Task: estimate the HSE06 result for Sn_i migration in rhombohedral LaAlO3 (R-3c) (+4 charge state) (remark: In r2SCAN a form with the displaced host atom further from the guest, or the host further rearranged, lies up to 0.5 eV below the lowest compact form).
Answer: E_mig for 3D diffusion 3.11 eV

Task: estimate the r2SCAN result for Fe in dilute solid solution in fluorite-type NiSi2 (remark: it replaces Ni; with a chemical potential of -1.05 eV for the replaced atom).
Answer: enthalpy of solution from the pure element -1.49 eV

Q: What does r2SCAN with HSE06 band edges give for La on Ca's site in Ca2(Se2O5)(SeO3) (P-1) (site 2i at 0.26 0.54 0.65, in the growth that favours it most)?
A: The formation energy with the Fermi level at midgap is 0.69 eV.

Task: estimate the r2SCAN+rVV10 result for CrSbS3 (P21/m).
Answer: absolute value of the spin moment μS at the Cr site (SOC included) 2.83 Bohr magnetons and total spin magnetization with SOC 3.00 μB per formula unit